At the r2SCAN level, the (111) surface of NbSn2 (Fddd) shows a surface energy of 1.2 J/m2.
According to r2SCAN+rVV10, La₃SbS₆ (P2₁) has a theoretical band gap of 1.8 eV.
At the r2SCAN level, a (102) slab of CuNd₃Ge₂ (Pnma) shows a surface energy of 1.1 J/m2.
At the vdW-DF-cx level, Ba2PtZn (P63/mmc) shows a volume of 35 Å³/atom.
According to r2SCAN, Pd₇₂GeSi₂₃ (P1) has a density of 9.97 g/cm³, an energy above competing phases of 0 meV/atom, a cohesive energy of 4.83 eV/atom and a states at Fermi level of 0.21 per eV per atom.
At the HSE06 level, β'-Mo₉O₂₆ shows a formation energy of -1.9 eV/atom. Experimentally, Mo9O26 (phase not stated) has a formation enthalpy of -6531 kJ/mol.
According to HSE06 with spin-orbit coupling, GeNbTe₆ (C2/m) has a theoretical band gap of 0.0 eV.
According to r2SCAN+rVV10, a neutral vacant sulfur site (Va(S)) in Pb₂Li₂S₃ (C2/m) (at the S-rich extreme) has a formation energy of 3.0 eV.
According to r2SCAN, Lu2Ru2O7 (Fd-3m) has a shear modulus of 99 GPa and a Young's modulus of 258 GPa.
According to r2SCAN, CrNiO₄ (Cmcm) has an elongation of the equilibrium shape of 1.16, a flatness of the equilibrium shape of 1.4, a share of the equilibrium shape on its main form of face of 45 %, a mean surface energy of the equilibrium shape of 0.69 J/m², a formation energy of a 5 nm particle of -1.588 eV per atom and a sphericity of the equilibrium shape of 0.91.
According to r2SCAN, V₃TiC (Pnma) has a shear modulus of 110 GPa and a Young's modulus of 279 GPa.
At the PBE0 level, Zr₈Si₇O₃₂As (I4̄) shows a theoretical band gap of 1.9 eV.
At the r2SCAN level, Pt₇TiSr₂As₃ (I4̄m2) shows a formation energy of -0.9 eV/atom.
According to r2SCAN, a (201̄) slab of PtNi₆Hf₂ (C2/m) (non-spin-polarized) has a surface energy of 2.2 J/m2.
According to r2SCAN, the (100) surface of Mn4Al3 (C2/m) has an adsorption energy of O by r2SCAN of -1.75 eV, an adsorption energy of C by r2SCAN of 2.29 eV and an adsorption energy of C less that of O by r2SCAN of 4.05 eV.
At the LDA level, Nb₄TaSe₂S₂ (C2/m) shows a surface energy of the lowest termination of the easiest face of 0.68 J/m² and a work function of the lowest termination of the easiest face of 5.28 eV.
According to r2SCAN, the (010) surface of SmPtGa4 (Cmcm) has an adsorption energy of whole CH4 in r2SCAN of -0.16 eV.
According to r2SCAN, CrSi₂₃O₄₈ (C2) has a density of 2.66 g/cm³, an energy above competing phases of 18 meV/atom and a cohesive energy of 6.40 eV/atom.
According to r2SCAN, Mg₂SeS (I4̄2d) has a binding energy of a hydrogen-like donor of 89.4 meV, an orbital radius of a hydrogen-like donor of 12.5 Å and a static permittivity that screens a point charge of 6.5.
According to r2SCAN, a (001) slab of GaFe₃B (C2/m) has an adsorption energy of H by r2SCAN of -0.20 eV, an adsorption energy of O by r2SCAN of -0.43 eV and an adsorption energy of H less that of O by r2SCAN of 0.23 eV.
According to r2SCAN, Ni₂Fe₅ (C2/m) has a largest atomic moment of 2.96 μB, a magnetisation of 2.27 T, a size of the spin polarisation at Fermi level of 63 % and a lead of parallel spins over the best other order of 107 meV per magnetic atom.
At the r2SCAN+rVV10, without spin-orbit coupling, averaged at 300 K, over all directions level, Cr₃TlS₅ (C2/m) shows a mean hole mass of 1.18 mₑ.
According to r2SCAN, a (101̄4) slab of ZrScC₂ (R3̄m) has a work function of 4.3 eV.
At the r2SCAN+rVV10 level, the (0001) surface of Li2ReBr6 (R-3) shows an ionization energy of 6.8 eV.